DFT results

Task: estimate the PBE result for SnSi9 (I-4).
Answer: hole mass (harmonic mean over directions) 0.209 m_e, shear modulus (Hill average) 56.45 GPa, Young's modulus (Hill average) 137.5 GPa, elastic constant C11 147.0 GPa and elastic constant C12 43.46 GPa

Task: estimate the r2SCAN result for Rb₁₂IClBr₁₀ (C2/m) (3 GPa) (remark: doubtful).
Answer: hole mass (harmonic mean over directions) 1.142 m_e